Computed values

At the DFT-HSE06 level, a LiRuO3(100) slab (Pnma) (10.3 Å thick film) (remark: doubtful: it includes the strain energy of another functional's geometry) shows a surface energy of 0.53 J/m².
At the DFT-r2SCAN level, a V4Cr5(110) slab (I4/mmm) (6.1 Å thick film) shows a surface energy of 3.18 J/m².